{"formula": "PbCdSeTe", "sg": "R3m", "case": "ε_biax = -1% in the (0001) plane", "xc": "PBE", "a [Å]": 4.309, "lattice constant c [Å]": 21.48, "ρ [g/cm³]": 7.589, "mean NN distance [Å]": 2.989, "minimum distance from Se to its nearest neighbors [Å]": 2.893, "maximum first-shell bond length around selenium [Å]": 3.117}
{"formula": "ordered K0.5Na0.5Cl", "sg": "P-3m1", "case": "ε_biax = +1.5% in the (0001) plane", "xc": "PBE", "a [Å]": 4.226, "lattice constant c [Å]": 7.273, "ρ [g/cm³]": 1.963, "mean NN distance [Å]": 2.990, "minimum distance from K to its nearest neighbors [Å]": 3.160, "maximum first-shell bond length around potassium [Å]": 3.160, "expt.": "unstrained K0.5Na0.5Cl (alloy, Fm-3m): density 2.0538 g/cm³ (X-ray density from lattice constant)"}
{"formula": "Ti4CN3", "sg": "Cmmm", "xc": "PBEsol", "a [Å]": 5.982, "lattice constant b [Å]": 8.455, "lattice constant c [Å]": 2.985, "ρ [g/cm³]": 5.400, "mean NN distance [Å]": 2.106}
{"formula": "selenium", "sg": "P3121", "case": "ε_biax = -2% in the (0001) plane", "xc": "PBE+D3(BJ)", "a [Å]": 3.976, "lattice constant c [Å]": 5.191, "ρ [g/cm³]": 5.536, "mean NN distance [Å]": 2.453, "minimum distance from Se to its nearest neighbors [Å]": 2.453, "maximum first-shell bond length around selenium [Å]": 2.453, "expt.": "unstrained Se (P3121): density 4.82 g/cm³ (298 K); unstrained Se (hexagonal (hP3), P3121): a = 4.366, c = 4.959 Å"}